Task: estimate the DFT (LDA) result for Ti2Si3C5 (R3m) (on the lattice of Zr2Si3C5).
Answer: computed band gap 0.72 eV

Task: estimate the SevenNet-l3i5 (machine-learned potential) result for YSc2InN4 (I4/mmm) (remark: without LO-TO splitting).
Answer: top optical phonon 538 cm-1

Task: estimate the DFT-r2SCAN result for ordered HgTe0.25Se0.75 (P-43m).
Answer: volume 31.2 Å³/atom

Task: estimate the DFT-r2SCAN result for Zn2SSe (P3m1) (+3% biaxial strain in the (0001) plane).
Answer: computed smallest direct gap 2.006 eV

Task: estimate the DFT-r2SCAN result for Y2GeSiO7 (Cm) (+1.5% uniaxial strain along [001]).
Answer: lattice constant a 6.922 Å, lattice constant b 9.012 Å, lattice constant c 4.920 Å, density 4.321 g/cm³, mean distance to the nearest neighbour 1.782 Å and shortest distance from Ge to its first shell of neighbours 1.737 Å

Q: What does HSE06+D3(BJ) give for Li4NaF5 (I4/mmm)?
A: The computed band gap is 10.24 eV.

Q: What does DFT-PBEsol give for GeBiSbSe4 (I-4m2)?
A: The volume is 26.3 Å³/atom.

Q: What does DFT-PBE give for ordered GeS0.5Te0.5 (Cm) (+1.2% uniaxial strain along [100])?
A: The lattice constant b is 4.029 Å, the lattice constant c is 6.875 Å, the density is 5.062 g/cm³, the mean distance to the nearest neighbour is 2.594 Å, the shortest distance from Ge to its first shell of neighbours is 2.489 Å and the mean transverse strain is -0.186 %.